Simulation summary

r2SCAN predicts that Na2ZnSnO4 (space group P2/m, No. 10) has a field gradient Vzz (Zn) of 4.01 ×10²¹ V/m², a field gradient's asymmetry (Zn) of 0.22, a quadrupole coupling size (Zn) of 11.8 MHz, a highest NQR line (Zn) of 3.51 MHz, a field gradient Vzz (Sn) of -10.6 ×10²¹ V/m² and a field gradient's asymmetry (Sn) of 0.61.

r2SCAN predicts that ZrTiZnAl (space group P4mm, No. 99) has a field gradient Vzz (Zr) of 2.50 ×10²¹ V/m², a field gradient's asymmetry (Zr) of 0.00, a quadrupole coupling size (Zr) of 10.7 MHz, a highest NQR line (Zr) of 3.20 MHz, a field gradient Vzz (Ti) of 1.38 ×10²¹ V/m² and a field gradient's asymmetry (Ti) of 0.00.

r2SCAN+rVV10 predicts that Ba2Sb (space group I4/mmm, No. 139) has a field gradient Vzz (Sb) of -2.74 ×10²¹ V/m², a field gradient's asymmetry (Sb) of 0.00, a quadrupole coupling size (Sb) of 36.0 MHz and a highest NQR line (Sb) of 10.8 MHz.

r2SCAN+rVV10 gives RaLa2ZnS5 (space group I4/mcm, No. 140) a field gradient Vzz (Ra) of -9.92 ×10²¹ V/m², a field gradient's asymmetry (Ra) of 0.00, a field gradient Vzz (La) of -4.38 ×10²¹ V/m², a field gradient's asymmetry (La) of 0.37, a quadrupole coupling size (La) of 21.8 MHz and a highest NQR line (La) of 4.61 MHz.

r2SCAN+U predicts that Ag3UI2F6 (space group C2/m) has a field gradient Vzz (I) of 21.2 ×10²¹ V/m², a field gradient's asymmetry (I) of 1, a quadrupole coupling size (I) of 353 MHz and a highest NQR line (I) of 93.5 MHz.

r2SCAN predicts that MgRh4Sn2 (space group R-3m, No. 166) has a field gradient Vzz (Mg) of 0.03 ×10²¹ V/m², a field gradient Vzz (Sn) of 1.09 ×10²¹ V/m² and a field gradient's asymmetry (Sn) of 0.00.

r2SCAN gives Mo3B (space group Cmcm, No. 63) a field gradient Vzz (B) of 0.33 ×10²¹ V/m², a field gradient's asymmetry (B) of 0.21, a quadrupole coupling size (B) of 0.321 MHz and a highest NQR line (B) of 0.162 MHz.

r2SCAN predicts that CaZnIn2 (space group Cmcm, No. 63) has a field gradient Vzz (Ca) of 0.32 ×10²¹ V/m², a field gradient's asymmetry (Ca) of 0.10, a quadrupole coupling size (Ca) of 0.319 MHz, a highest NQR line (Ca) of 0.068 MHz, a field gradient Vzz (Zn) of 1.33 ×10²¹ V/m² and a field gradient's asymmetry (Zn) of 0.40.